DFT results

amorphous SiO2 with 4.1 OH/nm², reaction O-[C4H12NSi]* + AlMe2(OiPr) → O-AlMe(OiPr)* + [C4H12NSi]Me (AlMe2(OiPr) = isopropoxodimethylaluminium) at a full inhibitor layer of bis(dimethylamino)dimethylsilane (bound by SiMe2(NMe2)2 + H* → SiC4H12N* + C2H7N; 2.1 per nm²), 1.45 nm² surface unit cell, gas-phase pressure of 10 Pa; transition-state theory on optB88-vdW//r2SCAN+rVV10 (remark: not checked against measurements; one patch of a glass that a learned potential made; the slab has a lower form; with estimated vibrations); log10 of the site-normalised net rate (s⁻¹) at 150 °C, parallel reactions not considered -11.6; log10 of the site-normalised net rate (s⁻¹) at 250 °C, parallel reactions not considered -9.8; log10 of the site-normalised net rate (s⁻¹) at 350 °C, parallel reactions not considered -8.8